First-principles data

When Ta_3/ML-MoS2 (ML = monolayer) (no chemical reaction with the support) is calculated with rev-vdW-DF2 (remark: the same calculation in r2SCAN+rVV10 missed its lab check; rests on an intact structure that is metastable against reacting with the surface), the energy of the heaped or upright form less the flat-lying form is 1.43 eV. When a 3-atom Au cluster on bare monoclinic HfO2(-111) (unreacted with the surface) is calculated with r2SCAN+rVV10 (remark: this method missed its lab check), the energy of the heaped or upright form less the flat-lying form is 0.12 eV. When Cu_3 on TiN(111) with the next N plane completely substituted by NH groups (no chemical reaction with the support) is calculated with RPBE (remark: the same calculation in r2SCAN+rVV10 missed its lab check; a lower flat form between the capping groups may have been missed; an idealized termination), the energy of the heaped or upright form less the flat-lying form is -0.94 eV. When the clean α-Al2O3(0001) surface with an adsorbed Ta_4 cluster (no chemical reaction with the support) is calculated with HSE06+D3(BJ)//r2SCAN+rVV10 (remark: the same calculation in r2SCAN+rVV10 missed its lab check; the flat form isn't level), the energy of the heaped or upright form less the flat-lying form is 0.57 eV. When 4-atom Ag cluster on α-SiO2(101) (cristobalite) with a surface F density of 4.9 nm⁻² (no chemical reaction with the support) is calculated with rev-vdW-DF2 (remark: the same calculation in r2SCAN+rVV10 missed its lab check), the energy of the heaped or upright form less the flat-lying form is 0.02 eV. We ran r2SCAN+rVV10 on a cluster of 3 Al atoms on adsorbate-free Si(100) in the p(2×2) buckled-dimer reconstruction (no chemical reaction with the support) (remark: this method missed its lab check) and found that its energy of the heaped or upright form less the flat-lying form is 1.86 eV. When Al_3 on clean β-Si3N4(0001) (no chemical reaction with the support) is calculated with rev-vdW-DF2 (remark: the same calculation in r2SCAN+rVV10 missed its lab check; the surface is metastable, as it has a lower form), the energy of the heaped or upright form less the flat-lying form is 2.55 eV. We ran HSE06+D3(BJ)//r2SCAN+rVV10 on a 2-atom Ru cluster on a single sheet of h-BN (no chemical reaction with the support) (remark: the same calculation in r2SCAN+rVV10 missed its lab check) and found that its energy of the heaped or upright form less the flat-lying form is 0.04 eV. When Al_3/ML-WSe2 (ML = monolayer) (no chemical reaction with the support) is calculated with r2SCAN+rVV10 (remark: this method missed its lab check), the energy of the heaped or upright form less the flat-lying form is 0.16 eV. When rhenium cluster (n = 5) on a graphene support (no chemical reaction with the support) is calculated with r2SCAN+rVV10 (remark: this method missed its lab check), the energy of the heaped or upright form less the flat-lying form is -2.20 eV. When a 3-atom Al cluster on bare θ-TaN(0001), ending in Ta (unreacted with the surface) is calculated with r2SCAN+rVV10 (remark: this method missed its lab check; the program warned about an electronic state; the slab's magnetism may be an artefact), the energy of the heaped or upright form less the flat-lying form is 2.59 eV. We ran DFT-PBEsol on Ti6 cluster adsorbed on clean GaN(10-10) (no chemical reaction with the support) (remark: the same calculation in r2SCAN+rVV10 missed its lab check; a larger cell may hold a lower, longer shape; rests on an intact structure that is metastable against reacting with the surface) and found that its energy of the heaped or upright form less the flat-lying form is -0.90 eV.